Calculated properties

PBE run on MoW5 (Cmmm), under 3 GPa finished: near-Fermi-level density of states (DOS, window half-width ≈ 0.2 eV) = 0.494 states/eV per atom
rev-vdW-DF2 run on Cu2SSe (P4mm) finished: avg. NN distance rNN = 2.340 Å, lattice parameter along the a axis = 3.720 Å, avg. NN distance at the Cu site (8 neighbors) = 2.502 Å
r2SCAN run on double perovskite Ba2YBiO6 (Fm-3m), under 2.5 GPa finished: lattice parameter along the a axis = 8.551 Å, volumetric mass density = 7.102 g/cm³, avg. NN distance rNN = 2.279 Å, avg. NN distance at the Bi site (6 neighbors) = 2.078 Å [expt.: Ba2YBiO6 (cubic ordered perovskite, Fm-3m) at ambient pressure: a = 8.568 Å]
PBE run on TaW2 (Fmmm), -1.2% biaxial strain in the (001) plane finished: wavenumber of the lowest-lying optical phonon at the Brillouin zone centre (negative if imaginary) = 112.7 cm⁻¹